When beta-Li2TiO3 (space group C2/c) is calculated with r²SCAN, the r2SCAN-BTE phonon thermal conductivity at 300 K, maximised over all directions is 3.53 W/(m·K).
We ran r2SCAN+rVV10 on cubic InP (space group F-43m) and found that its r2SCAN-BTE phonon thermal conductivity at 300 K, maximised over all directions is 71.14 W/(m·K).
When orthorhombic AgBCd2S4 (space group Pmn21) (temperature: 300) is calculated with r²SCAN, the r2SCAN-BTE phonon thermal conductivity at 300 K, maximised over all directions is 1.52 W/(m·K), the directionally averaged lattice thermal conductivity κl at 300 K for a monoisotopic composition (Peierls–Boltzmann equation, r2SCAN) is 1.46 W/(m·K), the four-phonon scattering rate of heat-carrying phonons normalized to their total rate at 300 K (Boltzmann equation, r2SCAN functional) is 18.6 %, the phonon mean free path at 50% cumulative lattice thermal conductivity at 300 K (BTE, r2SCAN) is 66.9 nm, the κ_lat along the a axis at 300 K from the phonon Boltzmann equation in r2SCAN is 1.52 W/(m·K) and the b-axis κl at T = 300 K obtained by solving the BTE with the r²SCAN functional is 1.31 W/(m·K).
We ran r²SCAN on monoclinic GaInO5Sn (space group P2/m) and found that its r2SCAN-BTE phonon thermal conductivity at 300 K, maximised over all directions is 24.30 W/(m·K).
We ran r2SCAN+rVV10 on Tl2ThTe3 (space group C2/m) and found that its r2SCAN-BTE phonon thermal conductivity at 300 K, maximised over all directions is 0.87 W/(m·K) and its isotope effect P = κ_pure/κ_nat − 1 on the lattice thermal conductivity at 300 K in vdW-corrected r2SCAN is 0.2 %.
We ran r²SCAN on stillwellite-type BGeLaO5 (space group P31) and found that its r2SCAN-BTE phonon thermal conductivity at 300 K, maximised over all directions is 4.83 W/(m·K).
When monoclinic AgGaSeTe (space group Cc) (temperature: 300) is calculated with r²SCAN, the r2SCAN-BTE phonon thermal conductivity at 300 K, maximised over all directions is 1.07 W/(m·K), the directionally averaged lattice thermal conductivity κl at 300 K for a monoisotopic composition (Peierls–Boltzmann equation, r2SCAN) is 1.03 W/(m·K), the four-phonon scattering rate of heat-carrying phonons normalized to their total rate at 300 K (Boltzmann equation, r2SCAN functional) is 22.0 %, the phonon mean free path at 50% cumulative lattice thermal conductivity at 300 K (BTE, r2SCAN) is 27.6 nm, the κ_lat along the a axis at 300 K from the phonon Boltzmann equation in r2SCAN is 1.03 W/(m·K) and the b-axis κl at T = 300 K obtained by solving the BTE with the r²SCAN functional is 1.00 W/(m·K).
We ran r²SCAN on monoclinic LiO5SiTa (space group P21/c) and found that its r2SCAN-BTE phonon thermal conductivity at 300 K, maximised over all directions is 9.58 W/(m·K).
When tetragonal PtS (space group P42/m) is calculated with r²SCAN, the r2SCAN-BTE phonon thermal conductivity at 300 K, maximised over all directions is 33.16 W/(m·K).
When monoclinic ordered AgBSe0.5S1.5 (space group C2) is calculated with r²SCAN, the r2SCAN-BTE phonon thermal conductivity at 300 K, maximised over all directions is 1.54 W/(m·K).
When tetragonal OV8 (space group I4/mmm) (temperature: 300) is calculated with r²SCAN (remark: without scattering by electrons; metallic, and in good metals electrons carry most of the heat; the lattice part leaves out scattering by electrons, so may be too high), the r2SCAN-BTE phonon thermal conductivity at 300 K, maximised over all directions is 43.90 W/(m·K), the directionally averaged lattice thermal conductivity κl at 300 K for a monoisotopic composition (Peierls–Boltzmann equation, r2SCAN) is 43.08 W/(m·K), the κ_lat along the a axis at 300 K from the phonon Boltzmann equation in r2SCAN is 43.90 W/(m·K), the b-axis κl at T = 300 K obtained by solving the BTE with the r²SCAN functional is 43.90 W/(m·K) and the c-axis lattice thermal conductivity at 300 K from the Boltzmann transport equation with r2SCAN is 41.35 W/(m·K).
We ran r²SCAN on trigonal LiLuTe2 (space group P3m1) and found that its r2SCAN-BTE phonon thermal conductivity at 300 K, maximised over all directions is 5.18 W/(m·K).
We ran r2SCAN+rVV10 on tetragonal GeHg2Se4 (space group I-4) and found that its r2SCAN-BTE phonon thermal conductivity at 300 K, maximised over all directions is 1.19 W/(m·K).
When chalcopyrite CuGaTe2 is calculated with r2SCAN+rVV10, the r2SCAN-BTE phonon thermal conductivity at 300 K, maximised over all directions is 13.17 W/(m·K).
We ran r2SCAN+rVV10 on Cd3BeS4 (space group I-42m) and found that its r2SCAN-BTE phonon thermal conductivity at 300 K, maximised over all directions is 6.33 W/(m·K).